DFT results

With rVV10, we obtain for rhombohedral Y2CBr2 in No. 166 (+1.2% shear strain between [11-20] and [0001]) a lowest optical phonon at the zone centre (negative if imaginary) of 75.71 cm⁻¹.

With DFT-PBEsol, we obtain for tetragonal AgCuCa10 in No. 139 a lowest optical phonon at the zone centre (negative if imaginary) of 52.40 cm⁻¹.

With DFT-PBEsol, we obtain for rhombohedral CdMg3TeS3 in No. 160 (+1% uniaxial strain along [11-20]) a lowest optical phonon at the zone centre (negative if imaginary) of 59.81 cm⁻¹, a mean electronic relative permittivity of 5.118 and a long-wavelength refractive index (mean over directions) of 2.262.

Calculations on ZnO in F-43m (-2.4% uniaxial strain along [110]) with DFT (LDA) yield a lowest optical phonon at the zone centre (negative if imaginary) of 397.4 cm⁻¹.